Calculations on Ru(CH3NC(CH3)NCH2) adsorbed on Ru(10-11) with optB88-vdW//rev-vdW-DF2 (remark: the same calculation in rev-vdW-DF2 missed its lab check) yield a formation energy relative to Ru(s), CH₄(g), NH₃(g) and H₂(g) of 3.38 eV.